{"formula": "2H-stacked MoSe2 (P63/mmc) in which iodine substitutes for 2.08% of the selenium atoms (impurity density 6.7×10²⁰ cm⁻³)", "case": "bulk layered host at its undoped r2SCAN+rVV10 lattice constants, regularly spaced neutral dopants, without spin-orbit effects", "xc": "r2SCAN on r2SCAN+rVV10 geometries", "remark": "the same calculation in HSE06 missed its lab check", "calculated shift in band-gap energy when the undoped host is given as many electrons, balanced by a uniform positive background charge [eV]": -0.002}
{"formula": "non-crystalline In-Zn oxide of metal composition In:Zn = 5:1", "case": "O atom (bonded to 3 In and 1 Zn; 3.98 Å from the defect) at interstitial H (charge -1; as a hydroxyl; nearest metals Zn at 2.3 Å, Zn at 2.6 Å, In at 2.7 Å, In at 2.7 Å and In at 3.0 Å)", "xc": "r2SCAN meta-GGA", "remark": "such values missed their lab check; a learned potential made the glass; it may ionize in a larger cell; metals trap two of the electrons, and in HSE06 such forms are almost never as stable as charge +1; includes a lasting rearrangement of the glass", "C_Q (e²qQ/h) of ¹⁷O [MHz]": 2.03, "quadrupole asymmetry parameter η": 0.80}